Calculated properties

## Mg2CdWN4 (Pmn2_1)
DFT-r2SCAN results
density: 6.10 g/cm³
energy above competing phases: 45 meV/atom
cohesive energy: 4.72 eV/atom